Simulation summary

At the EV93 level, the gold germanide Au$_{8}$Ge [I4/mmm] shows a calculated electronic band gap of 0.0 eV. At the PBEsol+DMFT level, a (10$\bar{1}$0) slab of iron arsenide Fe$_{3}$As [P6$_{3}$/mmc] (13.0 Å film) shows a largest screened d-shell local moment in the paramagnetic phase of 2.217 μB and a largest unscreened (instantaneous) d-shell local moment of 2.550 μB. At the r2SCAN+D3(BJ) level, a sheet of β-InSe [P63/mmc] (1 layer) shows an average electron effective mass of 0.20 m_e. At the r2SCAN+rVV10 level, a neutral Ni vacancy defect (site 2 of 4) in intermetallic Ni$_{3}$Fe [Cm] (32-atom cell) shows a N(E) within ~0.4 eV of E$_{F}$ of 0.849 states/eV per atom, a spin polarisation of the electronic states near the Fermi level of -66.95 %, a net spin magnetisation per cell of 40.03 μB and a maximum spin magnetic moment on a single atom of 3.113 μB.